{"compound": "SrSb2", "space_group": "Fd-3m", "method": "DFT (PBEsol)", "net magnetization [μ_B/atom]": 0.00}
{"compound": "BaAg2Tl", "space_group": "C2/m", "method": "DFT (PBEsol)", "net magnetization [μ_B/atom]": 0.00}
{"compound": "InBi2Te", "space_group": "R-3m", "method": "r²SCAN+rVV10", "net magnetization [μ_B/atom]": 0.00}
{"compound": "Ba2YIrO6", "space_group": "Fm-3m", "method": "DFT (r2SCAN)", "net magnetization [μ_B/atom]": 0.20}